{"compound": "bare Ru(0001) surface", "system": "surface Ru atom (bonded to 9 Ru, and to C of the adsorbate; 0.1 Å above the adsorbate-free surface's top heavy atom; one of 2 alike) beside the adsorbed product of the step ZnEt* → Zn* + Et* (earlier: ZnEt2 dissociates at its bond to Et), adsorbed at a surface density of 0.99 × 10¹⁴ per cm²", "method": "r2SCAN on r2SCAN+rVV10 geometries", "remark": "the product may have lower forms", "Bader charge of Ru (ground state) [e]": 0.10, "Bader charge of Ru (with the core hole, counting its charge) [e]": -0.20}